Simulation summary

Task: estimate the r²SCAN result for the cobalt nickel platinum silicide CoNiPtSi3 (space group Pm).
Answer: average nearest-neighbor distance around Ni (CN = 6) 2.400 Å and average nearest-neighbor distance around Pt (CN = 6) 2.482 Å

Q: What does GGA-PBEsol give for intermetallic La18Ir3CoNi2 (space group P-1)?
A: The average nearest-neighbor distance around Ni (CN = 6) is 2.791 Å.

Q: What does r²SCAN give for NiPdIr4Si4 (space group C2/m)?
A: The average nearest-neighbor distance around Ni (CN = 6) is 2.477 Å and the average nearest-neighbor distance around Pd (CN = 6) is 2.538 Å.

Task: estimate the GGA-PBEsol result for the calcium copper nickel silicide Ca4CuNi3Si8 (space group C2/m).
Answer: average nearest-neighbor distance around Ni (CN = 6) 2.319 Å and average nearest-neighbor distance around Cu (CN = 6) 2.368 Å

Task: estimate the GGA-PBEsol result for Na4NiPdCr2F14 (space group C2/m).
Answer: average nearest-neighbor distance around Ni (CN = 6) 1.960 Å and average nearest-neighbor distance around Pd (CN = 6) 2.148 Å